{"compound": "Zr3B4H3", "space_group": "R-3m", "method": "DFT (PBE)", "density [g/cm³]": 5.96, "energy above competing phases [meV/atom]": 93, "cohesive energy [eV/atom]": 5.73, "states at Fermi level [per eV per atom]": 0.26}
{"compound": "NaVF3", "space_group": "Imma", "method": "r2SCAN+U", "density [g/cm³]": 3.48, "energy above competing phases [meV/atom]": 16}
{"compound": "CsPbF3", "space_group": "R3c", "experiment": "CsPbF3 (Pm-3m): density = 6 g/cm³", "method": "DFT (r2SCAN)", "density [g/cm³]": 5.97, "energy above competing phases [meV/atom]": -15, "cohesive energy [eV/atom]": 3.93}
{"compound": "Ag(OH)F", "space_group": "Cc", "method": "DFT (r2SCAN)", "density [g/cm³]": 5.18, "energy above competing phases [meV/atom]": 40, "cohesive energy [eV/atom]": 3.16}
{"compound": "MnFeF6", "space_group": "C2/c", "method": "DFT (r2SCAN)", "density [g/cm³]": 2.72, "energy above competing phases [meV/atom]": 45, "cohesive energy [eV/atom]": 4.33}
{"compound": "SrPbMnO4", "space_group": "C2/m", "method": "r2SCAN+rVV10", "density [g/cm³]": 7.58, "energy above competing phases [meV/atom]": 80, "cohesive energy [eV/atom]": 5.06}
{"compound": "UPd2Ge2", "space_group": "I4/mmm", "method": "DFT (PBE)", "density [g/cm³]": 10.73, "energy above competing phases [meV/atom]": 23, "cohesive energy [eV/atom]": 4.69, "states at Fermi level [per eV per atom]": 1.20}
{"compound": "Co3MnS8", "space_group": "R-3", "method": "DFT (r2SCAN)", "density [g/cm³]": 4.45, "energy above competing phases [meV/atom]": 54, "cohesive energy [eV/atom]": 3.91, "states at Fermi level [per eV per atom]": 0.31}
{"compound": "ScB2C", "space_group": "Cmmm", "method": "DFT (r2SCAN)", "density [g/cm³]": 3.49, "energy above competing phases [meV/atom]": 87, "cohesive energy [eV/atom]": 6.60, "states at Fermi level [per eV per atom]": 0.26}
{"compound": "KSi3AsSe5", "space_group": "P1", "method": "DFT (r2SCAN)", "density [g/cm³]": 3.70, "energy above competing phases [meV/atom]": 49, "cohesive energy [eV/atom]": 3.64}
{"compound": "As8P8Te4", "space_group": "P-1", "method": "DFT (r2SCAN)", "density [g/cm³]": 3.78, "cohesive energy [eV/atom]": 2.93}
{"compound": "Ba4Bi3", "space_group": "I-43d", "method": "DFT (r2SCAN)", "density [g/cm³]": 6.42, "cohesive energy [eV/atom]": 3.30, "states at Fermi level [per eV per atom]": 1.06}
{"compound": "NaAgZr2F11", "space_group": "P-1", "method": "DFT (PBE)", "density [g/cm³]": 3.62, "energy above competing phases [meV/atom]": -9, "cohesive energy [eV/atom]": 5.02}
{"compound": "EuCuIn4", "space_group": "Cmcm", "method": "DFT (r2SCAN)", "density [g/cm³]": 7.96, "energy above competing phases [meV/atom]": -9, "cohesive energy [eV/atom]": 2.98, "states at Fermi level [per eV per atom]": 0.34}
{"compound": "NaFeF3", "space_group": "Cmcm", "method": "DFT (r2SCAN)", "density [g/cm³]": 3.89, "energy above competing phases [meV/atom]": 29, "cohesive energy [eV/atom]": 4.29}
{"compound": "CaCdZnN2", "space_group": "P3m1", "method": "DFT (r2SCAN)", "density [g/cm³]": 5.82, "cohesive energy [eV/atom]": 3.18}